Calculated properties

1. BeGa2O4 (R-3): r2SCAN+rVV10 electron effective mass m* 0.39 m0
2. Li12Al13O26 (P-1): r2SCAN meta-GGA theoretical Eg 0.0 eV
3. CeTeBr (Pnma): HSE06 hybrid DFT theoretical Eg 2.9 eV
4. ZnIn2Ga4SnN8 (P-4): r2SCAN meta-GGA G 82 GPa, elastic modulus 211 GPa
5. Na2FeAlO4 (Pc): r2SCAN+U E_form -2.3 eV atom⁻¹
6. La2Zr2O5S2 (I4/mmm), nitrogen atom occupying an oxygen lattice site (N_O): r2SCAN, against HSE06's band edges dopant acceptor level above the VBM 0.58 eV, depth of the defect's deepest level from the nearer band edge 0.58 eV
7. NaAlSe2 (Cc): r2SCAN meta-GGA G 15 GPa, elastic modulus 38 GPa
8. Tl2UO4 (Pbam), no spin: r2SCAN meta-GGA theoretical Eg 2.0 eV